DFT results

According to HSE06 on r2SCAN geometries, an O atom (bonded to 2 In and 1 Ga; 3.19 Å from the defect) at an O vacancy holding two H (charge +2; as one H on metal and a hydroxyl; the missing O was bonded to 2 In, 1 Ga and 1 Zn; nearest metals In at 1.6 Å, Ga at 2.4 Å, In at 2.5 Å, Zn at 2.8 Å and In at 3.7 Å) in amorphous In-Ga-Zn oxide (In:Ga:Zn = 4:1:1) (remark: such values missed their lab check; a learned potential made the glass) has an electric quadrupole coupling constant C_Q of the O-17 nucleus of 5.31 MHz.
According to PBEsol, interstitial H in diamond cubic Si [Fd-3m] (charge -1) (remark: from a small supercell, whose images affect the defect strongly) has a minimum hydrogen–silicon separation r_min of 1.79 angstrom, a bond-stretching force constant k between H and its nearest Si neighbor of 0.7 eV/Å², a H–Si distance (2nd to 4th nearest Si atoms) of 2.44 angstrom, a H–Si stretching force constant for the 2nd to 4th nearest Si atoms of -0.6 eV/Å², a d(H–Si) for the 5th–7th nearest Si atoms of 2.63 angstrom and a radial spring constant between hydrogen and the 5th to 7th closest silicon atoms of 0.7 eV/Å².
According to rev-vdW-DF2, Mo((CH3)3CN)2(CH3NCH2)(N(CH3)2) adsorbed on Mo(321) (remark: this method missed its lab check; some starts fell apart, so it may be short-lived) has a reaction energy to form it from solid molybdenum and gaseous CH4, NH3 and H2 of 5.16 eV.
At the HSE06 ΔSCF on r2SCAN+rVV10 geometries level, a Cl atom (bonded to In; accepting an H bond from O; one of 3 alike) of intact adsorbed InCl3 on silanol-terminated SiO2 (α-cristobalite, (101) face) with 4.9 single ≡Si–OH sites per nm² (coverage 0.61 per nm²) (remark: its lab check passed, but had no case like this) shows a binding energy Eb of the chlorine 2p3/2 level with respect to the vacuum level of the surface without adsorbates (calibrated to one measured line) of 204.89 eV.
At the r2SCAN+rVV10 level, the reaction C6H13S* + H* → HexSH at a full inhibitor layer of hexanethiol (bound by HexSH + OH* → C6H13S* + H2O; 4.5 per nm²) on a-Al2O3 with a surface OH coverage of 7.2 per nm² (1.11 nm² cell) (remark: this method missed its lab check on layers' densities and losses; one patch of a glass that a learned potential made; the slab has a lower form) shows a kinetic barrier of 1.05 eV, an energy change of reaction, with the products still adsorbed of 0.30 eV, a ΔE_rxn to the separated products of 1.74 eV and an energy of desorption of the volatile product of 1.44 eV.
According to r2SCAN, the coherent twin interface on the (111) plane in BAs (boron arsenide) [F-43m] (a rotation twin, with 10×10²⁰ free holes per cm³) (remark: not checked against measurements) has a planar fault energy of 14.8 mJ/m².
According to PBE0-D3(BJ) on r2SCAN+rVV10 geometries, the reaction Si-F + HBr → Si-Br + HF of one molecule with one Si-F bond in amorphous Si36F8O68 representing fluorosilicate glass (SiOF) with 7 at.% F (mean over 3 typical bonds) (remark: barely checked against measurements; the glass is a bond-switching model; probably about 0.2 eV too low, to judge by coupled cluster on molecules) has a barrier height ΔE‡ relative to the infinitely separated molecule and glass of 1.69 eV and a ΔE‡ relative to the molecule's lowest minimum beside the bond of 2.00 eV.
At the r2SCAN+rVV10 level, the reaction [C2H5O]* + HfCl4 → Cl* + [C2H5O]HfCl3 at a full inhibitor layer of ethanol (bound by EtOH → C2H5O* + ½ H2; 4.7 per nm²) on bare Cu(111) (1.48 nm² cell) (remark: not checked against measurements) shows a final-state energy with products adsorbed, relative to reactants at infinite separation of -1.65 eV and an energy of the separated products relative to the separated reactants of -0.91 eV.
At the rev-vdW-DF2 level, solid Ti2(C4H11N)4(NtBu)2Cl4 (C4H11N has SMILES CC(C)(C)N) (molecular crystal, space group P21/c, 2 formula units per primitive cell) shows an average Ti-Cl bond distance of 2.567 angstrom, an average Ti-N bond distance of 2.075 angstrom, a shortest intermolecular hydrogen–hydrogen contact distance of 2.06 angstrom, a shortest intermolecular Cl···H distance of 2.71 angstrom and a shortest intermolecular C···H distance of 2.80 angstrom.
According to B2GP-PLYP-D3(BJ)//ωB97X-D3(BJ), the gas-phase dissociative ionization e⁻ + BeS → Be⁺ + S + 2 e⁻ (remark: not checked against measurements) has a thermochemical threshold at 0 K of 12.23 eV.
According to r2SCAN, an O atom (bonded to 4 Ga; 3.31 Å from the defect) at interstitial H (charge -1; as a hydroxyl; nearest metals Ga at 2.3 Å, Ga at 2.4 Å, Ga at 2.4 Å, Ga at 2.9 Å and Ga at 3.0 Å) in non-crystalline Ga-Zn oxide of metal composition Ga:Zn = 5:1 (remark: such values missed their lab check; a learned potential made the glass; metals trap two of the electrons, and in HSE06 such forms are almost never as stable as charge +1; the sign means little, as η is near 1) has an electric quadrupole coupling constant C_Q of the O-17 nucleus of 2.83 MHz and an electric-field-gradient (EFG) asymmetry η of 0.97.
According to HISS, the point defect F(O) in monoclinic hafnium oxide [P2_1/c] (on the O site with 3 Hf neighbours at a mean 2.08 Å, net spin 0 μB at charge +1 and 1 μB at charge 0) (remark: such values missed their lab check) has a vertical photoionization energy for electron emission from charge state 0 of 1.43 eV.